First-principles data

V_O^0 in cubic Sr2FeNiO6 in #225 (40-atom cell, from the pure elements) was studied in DFT-r2SCAN (remark: doubtful), where its formation energy equals 0.30 eV.

Au_Pd in cubic ScPd in #221 (1 in 16) was studied in WC, where its density of states within about 0.4 eV of the Fermi level equals 0.730 states/eV per atom.

Within r²SCAN-L, tetragonal Sc4SbTe3 in #139 is found to have a density of states within about 0.4 eV of the Fermi level of 0.679 states/eV per atom.

Cd_Al in C11b Cr2Al in #139 (1 in 9) was studied in DFT-PBEsol, where its density of states within about 0.4 eV of the Fermi level equals 0.782 states/eV per atom.

Within DFT-r2SCAN, Cr_W in trigonal WTi2SiC4 in #156 (1 in 4) is found to have a substitution energy of -0.76 eV.

Al_Ta in cubic KTaO3 in #221 (1 in 8) was studied in GAM, where its substitution energy equals 5.25 eV.

Within r²SCAN+SOC, a hexagonal MgCuSb(10-10) slab in #186 (11.2 Å film) (remark: doubtful: it includes the strain energy of another functional's geometry) is found to have a surface energy of 0.94 J/m2.

Within optB88-vdW, a freestanding sheet of monoclinic WSTe in #6 (1 layer) is found to have an electron effective mass of 0.37 m_e.